Simulation summary

ordered ZrSi$_{0.5}$Ge$_{0.5}$O$_{4}$ (#119); r²SCAN; mass per unit volume: 5.003 g/cc; mean nearest-neighbour (NN) spacing: 1.758 Å; cell length a: 6.673 Å; c: 6.128 Å; d$_{avg}$ (Zr site to first-shell neighbours): 2.175 Å